Simulation summary

crystal & space group & system & functional & computed band gap [eV] \\
\hline
I$_{4}$KNaTl$_{2}$ & P2/m, no. 10 & uniaxial strain ε = -3% along [100] & PBEsol & 2.6 \\
MnIn & P6/mmm & -2% uniaxial strain along [11-20] & PBEsol+DMFT & 0.0 \\
GeMg$_{2}$SiSr$_{2}$ & P4mm, no. 99 & uniaxial strain ε = -1.5% along [110] & PBEsol & 0.0 \\
In$_{2}$N$_{4}$ScY & I4/mmm, no. 139 & external pressure of 8 GPa & r2SCAN+D3(BJ)-ATM+SOC & 0.7 \\
ordered Ga$_{0.5}$Al$_{0.5}$N & P4/nmm, no. 129 & - & HSE06 & 3.4 \\
Lu$_{6}$O$_{12}$Te & R$\bar{3}$, no. 148 & using the Y$_{6}$TeO$_{12}$ cell parameters & HSEsol & 4.6 \\
AlIn$_{2}$P$_{3}$ & P3m1, no. 156 & - & r²SCAN & 1.7 \\
D022 Pt$_{3}$Ta & I4/mmm, no. 139 & using the VPt$_{3}$ cell parameters & HSE06 & 0.0 \\
AuCa$_{2}$IO$_{2}$ & R$\bar{3}$m, no. 166 & - & HSEsol & 3.0 \\
AlAs$_{3}$GaIn$_{2}$Sb & Cm, no. 8 & - & B3PW91 & 1.1 \\
FeRh$_{4}$RuTi$_{6}$ & I4/mmm, no. 139 & - & HSEsol & 0.0 \\
Rb$_{2}$HfCl$_{6}$ (rubidium hafnium chloride) & R$\bar{3}$, no. 148 & - & DSH & 7.4 \\